Computed values

We ran HSE06-D3//r²SCAN+rVV10 on H2Se on mono-Cl-terminated Si(100)-(2×1), both dimer atoms carrying one Cl each (coverage 0.85 per nm², intact) (remark: not checked against measurements) and found that its energy of adsorption, negative when adsorption is favorable is -0.21 eV.
We ran r²SCAN on the non-polar Pbcn phase of HfO2 with 3.12% of the cations replaced by Sr and 1.56% of the O sites vacant for charge compensation (clamped to the polar phase's (001) plane at -2% biaxial strain, in its own lowest orientation, one quasi-random Hf31SrO63 cell) (remark: not checked against measurements) and found that its shortest edge length of the pseudo-cubic unit cell is 4.935 Å, its intermediate pseudocubic lattice parameter is 5.154 Å and its long-axis lattice parameter of the pseudocubic cell is 5.743 Å.